Simulation summary

rev-vdW-DF2 run on surface reaction PH(ads) → H(ads) + P(ads) on Al-terminated RuAl(100) finished: P-H separation at the saddle point for the dissociating bond = 1.89 Å, magnitude of the TS imaginary frequency with the slab atoms held fixed = 530 cm⁻¹, Q_ads^TS (Bader, net) = -1.81 e, ZPE difference between transition state and initial state = -0.06 eV